First-principles data

SiH4 adsorbed on Ru(0001)-(2×2)-O with 0.25 ML O in hcp hollows (coverage 0.99 per nm², reacted: split into SiH2 (on Ru) and 2 × H (on Ru), 2 Si-H bonds opened) was studied in vdW-DF2, where its min. d(Si–Ru), adsorbate Si to surface Ru equals 2.38 angstrom. SiH3SiHSiH3 adsorbed on Ru/Si-terminated CsCl-type RuSi(110) was studied in rev-vdW-DF2 (remark: a bond is so stretched that an adsorbate may be little more than its pieces; some starts fell apart, so it may be short-lived), where its minimum bond length from adsorbed-species silicon to surface ruthenium equals 2.40 angstrom, its shortest bond from adsorbate Si to surface Si equals 2.48 angstrom, its minimum bond length from adsorbed-species hydrogen to surface ruthenium equals 1.65 angstrom, its longest silicon-hydrogen bond length in the adsorbate equals 1.74 angstrom and its r(Si–Si) within the adsorbate equals 2.51 angstrom. Within vdW-DF2, trisilylamine adsorbed on bare RuAl(110) (coverage 1.00 per nm², reacted: split into Si3NH4 (on Al and Ru) and 5 × H (on Ru), 5 Si-H bonds opened) is found to have a min. d(Si–Ru), adsorbate Si to surface Ru of 2.34 angstrom.